Calculated properties

Mg2HfTiO6 [R3] / r²SCAN (remark: doubtful: two programs disagree under PBEsol) / hole mass (harmonic mean over directions): 2.745 m_e
CuHg2AlS4 [I-42m] / PBEsol (remark: doubtful: the gap is so narrow that the bands may be inverted) / hole mass (harmonic mean over directions): 0.170 m_e
Al7P3As4 [R3m] / PBEsol / hole mass (harmonic mean over directions): 0.350 m_e / shear modulus (Hill average): 42.05 GPa / Young's modulus (Hill average): 107.0 GPa / elastic constant C11: 142.4 GPa / elastic constant C12: 50.40 GPa
Al2RuTi [F-43m, #216] / LDA / hole mass (harmonic mean over directions): 0.610 m_e / shear modulus (Hill average): 58.11 GPa / Young's modulus (Hill average): 157.6 GPa / elastic constant C11: 205.3 GPa / elastic constant C12: 170.7 GPa
InScS2 [R-3m, #166] / TM / hole mass (harmonic mean over directions): 0.277 m_e
CuRbSe [I4/mmm, #139] / r²SCAN / hole mass (harmonic mean over directions): 2.712 m_e
MgTiRhTl [F-43m] / PBEsol / hole mass (harmonic mean over directions): 0.858 m_e / shear modulus (Hill average): 20.33 GPa / Young's modulus (Hill average): 57.92 GPa / elastic constant C11: 133.6 GPa / elastic constant C12: 124.8 GPa
K3VO4 [Imm2] / SG4 / hole mass (harmonic mean over directions): 3.004 m_e